Simulation summary

orthorhombic monostrontium ruthenate, single lanthanum impurity atom
functional: DFT-r2SCAN
remark: it replaces Sr; with a chemical potential of -5.52 eV for the replaced atom
heat of solution from its element: -7.37 eV

diyttrium tricarbide (I-43d), single arsenic impurity atom
functional: DFT-r2SCAN
remark: it replaces C; with a chemical potential of -0.32 eV for the replaced atom
heat of solution from its element: 0.32 eV

alpha-hafnium metal, single nickel impurity atom
functional: DFT-r2SCAN
remark: it replaces Hf
heat of solution from its element: 0.78 eV
heat of solution at saturation: 1.78 eV
change of volume: -12.8 Å³ per solute atom

Ba₂IrO₄ (I4/mmm), single cobalt impurity atom
functional: DFT-r2SCAN
remark: it replaces Ir; with a chemical potential of -0.37 eV for the replaced atom
heat of solution from its element: -1.98 eV

413 MAX phase AlTi₄N₃, single scandium impurity atom
functional: DFT-r2SCAN
remark: it replaces Ti; with a chemical potential of -1.04 eV for the replaced atom
heat of solution from its element: -1.29 eV

Cu3Au-type Mn₃Ge, single gallium impurity atom
functional: DFT-r2SCAN
remark: it replaces Ge; with a chemical potential of -0.48 eV for the replaced atom
heat of solution from its element: -0.47 eV

WC-type tungsten mononitride, single aluminum impurity atom
functional: DFT-r2SCAN
remark: it replaces W; with a chemical potential of 0.0 eV for the replaced atom
heat of solution from its element: -1.99 eV

TaW7 (P4/mmm), dilute Si solute
functional: DFT-r2SCAN
remark: it replaces W; with a chemical potential of 0.0 eV for the replaced atom
heat of solution from its element: 0.47 eV

rock-salt vanadium(III) nitride, single gallium impurity atom
functional: DFT-r2SCAN
remark: it replaces V; with a chemical potential of -1.42 eV for the replaced atom
heat of solution from its element: 1.26 eV

ε-Cu3Sn (Pmmn), dilute Al solute
functional: DFT-r2SCAN
remark: it replaces Sn; with a chemical potential of 0.0 eV for the replaced atom
heat of solution from its element: -0.72 eV

MnCoP (Pnma), dilute Cu solute
functional: DFT-r2SCAN
remark: it replaces Co; with a chemical potential of -0.81 eV for the replaced atom
heat of solution from its element: 0.43 eV

beta-elemental tin (I4₁/amd), single zinc impurity atom
functional: DFT-r2SCAN
remark: it replaces Sn
heat of solution from its element: 0.38 eV
change of volume: -12.0 Å³ per solute atom
strongest binding with a neighbouring vacancy: 0.00 eV